Computed values

Compound; Case; Theory; Remark; Result
the reaction WOBr* → WO* + Br* on W(110); -; r2SCAN+rVV10//rev-vdW-DF2; this method puts whole depositions too far uphill; reaction energy (each species adsorbed separately) 0.47 eV
the reaction cyclo[CH(O)CHCHCHCH]* → cyclo[CCH(O)CHCHCH]* + H* on Rh(211); -; optB88-vdW//rev-vdW-DF2; not checked against measurements; reaction energy (each species adsorbed separately) 0.14 eV
otherwise H-covered 4H-SiC(0001) with bilayer steps; reaction H(g) + NH2* → NH* + H2(g) (abstraction by a radical) at a surface C atom at a step's edge, a neighbouring C bears H, 2.62 nm² cell; RPBE//r2SCAN+rVV10; not checked against measurements; reaction energy (from the separated reactants to the separated products) -0.74 eV
the reaction Ti(CH3CH(CH2)CH3)Br3* → Ti(CH3C(CH2)CH3)Br3* + H* on Al-terminated Al3Ti(110); -; optB88-vdW//rev-vdW-DF2; this method puts whole depositions too far uphill; reaction energy (each species adsorbed separately) 0.44 eV
CH3CHC(ads) → CH2CHC(ads) + H(ads) on CoSi(100) with mixed Co/Si termination; -; r2SCAN+rVV10//rev-vdW-DF2; "not checked against measurements; the slab's lower magnetic state isn't used"; reaction energy (each species adsorbed separately) 0.13 eV
cyclo[CH(SiH2)CHCHCHCH](ads) → cyclo[CH(SiH)CHCHCHCH](ads) + H(ads) over Si-terminated TaSi2 (10-12); -; r2SCAN+rVV10//rev-vdW-DF2; not checked against measurements; reaction energy (each species adsorbed separately) 0.10 eV
otherwise H-covered Si(001)-2×1; reaction Cl* + H* → HCl(g) (recombinative desorption) at neighbouring atoms of two dimers in one row (Ge-Cl and Ge-H), 2.36 nm² cell; r2SCAN+rVV10; not checked against measurements; reaction energy (to the separated products) 2.39 eV
AlN(0001) surface terminated by NH2 on three quarters of the top Al and by NH3 on the remaining quarter; reaction N-H* + Ru(EtCp)(dmpd) → N-Ru(EtCp)* + Hdmpd (Ru(EtCp)(dmpd) = (2,4-dimethylpentadienyl)(ethylcyclopentadienyl)ruthenium), in-plane cell area 1.00 nm²; rev-vdW-DF2//r2SCAN+rVV10; "not checked against measurements; the gaseous product is hardly bound there; the polar slab has an unscreened field"; reaction energy (from the separated reactants to the adsorbed products) 1.52 eV
reaction CH3C* + O* → CH2C* + OH* on the Ru(10-11) surface; -; RPBE//rev-vdW-DF2; not checked against measurements; reaction energy (each species adsorbed separately) 0.81 eV
TiN (100), bare; reaction aniline → C6H6N* + H* (by C-H scission, on the surface's metal atoms), in-plane cell area 1.16 nm²; r2SCAN+rVV10; not checked against measurements; reaction energy (from the separated reactants to the adsorbed products, with the surface annealed) -0.55 eV
surface reaction ScCl3(ads) + H(ads) → ScCl2(ads) + HCl(ads) on Al/Sc-terminated Al3Sc(111); -; rev-vdW-DF2; this method puts whole depositions too far uphill; reaction energy (each species adsorbed separately) 2.46 eV
amorphous Si3N4 with 4.3 NH2 and 4.3 NH per nm²; reaction N-H* + TaCl5 → N-TaCl4* + HCl, 1.16 nm² cell; rev-vdW-DF2//r2SCAN+rVV10; "not checked against measurements; its edge-sharing tetrahedra may be unusually reactive; one patch of a glass that a learned potential made; the adsorbed by-product has given its proton to another atom; the slab has a lower form"; "reaction energy (from the separated reactants to the adsorbed products) -1.39 eV; desorption energy of the gaseous product 0.78 eV"